- Ba3SrAl8 in No. 123, H interstitial defect (H_i): DFT-r2SCAN binding energy Eb of one inserted H atom 0.73 eV, change in cell volume induced by one extra hydrogen atom -3.2 Å3, net cell magnetic moment change ΔM for one added H atom 0.00 μB